electron-impact ion-pair formation from gas-phase AsO(OH) yielding AsO⁺ and OH⁻; PBE0-D3(BJ)//ωB97X-D3(BJ) (remark: not checked against measurements); thermochemical threshold energy at 0 K 10.78 eV
isolated neutral Cl–As diatomic system, lowest electronic state found, relative to the separate atoms; scalar-relativistic r²SCAN (remark: not checked against measurements); interaction energy (1.8 Å apart) -1.638 eV; interaction energy (2 Å apart) -3.110 eV
otherwise hydrogen-covered germanium (110) face, band of the Ge-Si stretch of SiH bonded to two Cl and Ge (one mode per cell) at the reacting site after the step SiH2Cl2(g) → SiHCl2* + H* (at two bonded surface atoms (bare Ge and bare Ge)), 1.4 nm² cell; r²SCAN+rVV10 (remark: the product may have lower forms); harmonic wavenumber 331 cm-1; harmonic wavenumber with D in place of H 319 cm-1
the reaction CH3NC(CH3)NC* → CH3CNCH3* + CN* on Cu(111); rev-vdW-DF2 (remark: not checked against measurements); reaction energy (each species adsorbed separately) 0.32 eV
amorphous Al2O3 with 7.2 OH per nm², surface O atom (bonded to S of the adsorbate; 1.1 Å below the adsorbate-free surface's top heavy atom) beside reacted SF4 (split into F2OS (with O from the slab, with no bond to the surface), HF (with H from the slab, with no bond to the surface) and F (on Al)), coverage 0.90 per nm²; PBEsol ΔSCF on r²SCAN+rVV10 geometries (remark: its lab check passed, but had no case like this; one small patch, and a learned potential made the glass; the surface is metastable, as it has a lower form; other products may be lower); core-level O 1s binding energy (from the vacuum level of the adsorbate-free surface, calibrated to one measured line) 537.85 eV; core-level O 1s binding-energy shift (relative to the substrate's own line) 1.80 eV
O-deficient site (V_O) with 2 H added, close to the a-HfO$_{2}$/a-In$_{3}$GaZn$_{2}$O$_{8}$ interface, 0.5 Å into the amorphous In3GaZn2O8 from interface 1; TASK (remark: one site in one model; shallow levels aren't counted; the passivant doesn't stay bonded at the defect; a nearby site is lower; a lower state of another sort isn't counted; includes a wider rearrangement of the stack); stable charge with the Fermi level at the VBM of amorphous In3GaZn2O8 4 e; stable charge with the Fermi level at the CBM of amorphous In3GaZn2O8 2 e
amorphous InGaZnO4 of low density (5.53 g/cm³), Ga atom (bonded to 4 O; 2.65 Å from the defect) at interstitial H (charge -1; as H on metal; nearest metals Zn at 1.8 Å, In at 1.9 Å, Ga at 2.6 Å, Zn at 2.7 Å and Ga at 3.4 Å); HSE06 on r²SCAN geometries (remark: such values missed their lab check; a learned potential made the glass; usually not the lowest form at this charge); quadrupole coupling C_Q of ⁷¹Ga -24.2 MHz
gas-phase dissociative electron attachment e⁻ + Ir(CO)(CNMe) → Ir(CO)⁻ + CNMe, CNMe: methyl isocyanide; ωB97M-V//ωB97X-D3(BJ) (remark: not checked against measurements; unsure, as CCSD(T) disagrees; includes a large, rough spin-orbit shift); thermochemical threshold energy at 0 K 1.38 eV